[HSE06 on r2SCAN geometries] bare anatase TiO2(001), recoil ejection of O from the surface, PKA: O with 2 O–Ti bonds to the surface, depth from topmost atom: 0.01 Å, direction: outward normal, cell: 1.28 nm², temperature: 0 K (remark: not checked against measurements): frozen-atom removal energy (to take neutral O far away with every atom frozen) = 8.13 eV
[hybrid DFT (HSE06)] interstitial H near the interface of SiO2 on relaxed Si0.5Ge0.5(001), d = 0.3 Å from interface 1 into Si0.5Ge0.5, q = +1: 2 Si neighbours, q = -1: 1 Si neighbours (remark: one site in one model; this method missed its lab check): isotropic Si-29 hyperfine coupling of the atom with the most spin (charge state 0) = -333.0 MHz
[PBEsol + non-self-consistent spin-orbit coupling on rescaled r2SCAN geometries] diplatinum silicide in I4/mmm, #139, suspended (101)-oriented film, 1.32 nm in thickness,, slab of 12 atomic layers cleaved to leave Pt 0.82 Å above the underlying Si plane on each face: density of states at the Fermi level = 0.306 states/(eV atom)
[HSE06-D3(BJ)//r2SCAN+rVV10] α-cristobalite SiO2(101) surface with 4.9 single silanol groups/nm², reaction O-SiH2(NHtBu)* + O → O-SiH(NHtBu)* + OH (hydrogen abstraction by a radical; following O-H* + SiH2(NHtBu)2 → O-SiH2(NHtBu)* + tBuNH2; the grafted Si is bonded to one O of the surface), A_cell = 1.63 nm² (remark: not checked against measurements; no saddle was found): overall barrier (largest rise from any state to a later one, desorption included) = 0.16 eV